| Crystal | Method | γ_int [J/m2] |
|---|---|---|
| ScNi on AlP(110) | r2SCAN meta-GGA | -0.54 |
| β-Ga2O3 (100)–WSi2 interface | r2SCAN meta-GGA | 1.49 |
| 4H-SiC (000-1)–Cu2As interface | r2SCAN meta-GGA | 1.42 |
| CdZnTe2 (110)–YIr interface | r2SCAN meta-GGA | -0.40 |
| Si (001)–Pd3B interface | r2SCAN meta-GGA | -0.21 |
| Si (111)–RhSb interface | r2SCAN meta-GGA | -0.09 |
| YAu on 3C-SiC(110) | r2SCAN meta-GGA | 1.83 |
| 4H-SiC (0001)–TiH2 interface | r2SCAN meta-GGA | 0.91 |
| N-terminated diamond (110)–ZrGa2 interface | r2SCAN meta-GGA | 5.30 |
| Ge (110)–La3Sn7 interface | r2SCAN meta-GGA | 0.14 |
| AuIn2 on diamond(111) | r2SCAN meta-GGA | 4.03 |
| SiGe (110)–TiRe interface | r2SCAN meta-GGA | 0.28 |